Computed values

formula  space group  functional  mean atoms-in-molecules (AIM) basin volume for Sc [Å^3]  mean atoms-in-molecules (AIM) basin volume for Mg [Å^3]  mean atoms-in-molecules (AIM) basin volume for Ir [Å^3]  mean atoms-in-molecules (AIM) basin volume for Pt [Å^3]
ScMgIrPt  F-43m  r2SCAN  9.3  5.1  25.1  24.6